DFT results

r2SCAN+rVV10 run on C10H10N8O6S (C2/c) finished: first-neighbor distance r(H–N) = 1.03 angstrom, first-neighbor distance r(C–H) = 1.08 angstrom, first-neighbor distance r(C–O) = 1.22 angstrom, first-neighbor distance r(C–N) = 1.31 angstrom, shortest C–C bond length = 1.39 angstrom, first-neighbor distance r(O–S) = 1.46 angstrom
r2SCAN meta-GGA run on AuInNd (No. 189) finished: density of states at the Fermi energy including spin-orbit interaction = 0.43 per eV per atom
r2SCAN+U+rVV10 run on C14H30CoN2O16 (No. 2) finished: E_form = -0.73 eV/atom
r2SCAN meta-GGA run on AcK3O6Pr2 (No. 12) finished: first-neighbor distance r(Pr–O) = 2.45 angstrom, first-neighbor distance r(Ac–O) = 2.53 angstrom, first-neighbor distance r(K–O) = 2.81 angstrom
r2SCAN meta-GGA run on Ca2EuTaO6 (Pc) finished: μ_0M_s = 0.53 T
r2SCAN meta-GGA run on In3Sr3Zn2 (No. 63) finished: stiffness matrix element C44 = 18.7 GPa, stiffness matrix element C55 = 31.2 GPa, stiffness matrix element C66 = 22.0 GPa
r2SCAN meta-GGA run on InRu3V2 (No. 123) finished: mean net atomic charge of V from Bader analysis = 1.17 e, mean net atomic charge of Ru from Bader analysis = -0.91 e, mean net atomic charge of In from Bader analysis = 0.40 e
r2SCAN meta-GGA run on Ge4Ir2LaY (No. 71) finished: average volume of lanthanum atoms by Bader partitioning = 21.8 Å^3, average volume of yttrium atoms by Bader partitioning = 14.5 Å^3, average volume of iridium atoms by Bader partitioning = 22.9 Å^3, average volume of germanium atoms by Bader partitioning = 18.8 Å^3